Calculated properties

| Compound | Case | Theory | Remark | Result |
|---|---|---|---|---|
| non-crystalline In–Ga–Zn oxide with [In]:[Ga]:[Zn] = 2:1:1 | In atom (bonded to 4 O; 3.77 Å from the defect) at an O vacancy (charge 0; the missing O was bonded to 2 In, 1 Ga and 1 Zn; nearest metals Zn at 1.4 Å, In at 2.3 Å, In at 2.4 Å, Ga at 2.4 Å and Zn at 3.5 Å) | HSE06 on r2SCAN geometries | such values missed their lab check, which had only other elements; a learned potential made the glass; it may ionize in a larger cell | ¹¹⁵In NQCC (C_Q) -234 MHz |
| non-crystalline In–Ga–Zn oxide with [In]:[Ga]:[Zn] = 4:1:1 | In atom (bonded to 5 O; to 6 O without the defect; 3.02 Å from the defect) at interstitial H (charge -1; as H on metal; nearest metals Zn at 1.8 Å, In at 1.8 Å, In at 2.8 Å, Ga at 2.9 Å and In at 3.0 Å) | LAK on r2SCAN geometries | such values missed their lab check, which had only other elements; a learned potential made the glass; usually not the lowest form at this charge | ¹¹⁵In NQCC (C_Q) 230 MHz |
| non-crystalline In–Ga–Zn oxide with [In]:[Ga]:[Zn] = 4:2:3 | In atom (bonded to 6 O at 2.08 to 2.32 Å), pristine, quenched model 2 | r²SCAN | such values missed their lab check, which had only other elements; a learned potential made the glass; the sign means little, as η is near 1 | ¹¹⁵In NQCC (C_Q) -149 MHz; asymmetry parameter of the nuclear quadrupole interaction 0.90 |
| a-InGaZnO4 (low density, 5.24 g/cc) | In atom (bonded to 5 O; 3.59 Å from the defect) at interstitial H (charge -1; as a hydroxyl; nearest metals Zn at 2.3 Å, Zn at 2.6 Å, In at 2.9 Å, In at 3.0 Å and In at 3.3 Å) | HSE06 on r2SCAN geometries | such values missed their lab check, which had only other elements; a learned potential made the glass; metals trap two of the electrons, and in HSE06 such forms are almost never as stable as charge +1 | ¹¹⁵In NQCC (C_Q) -290 MHz |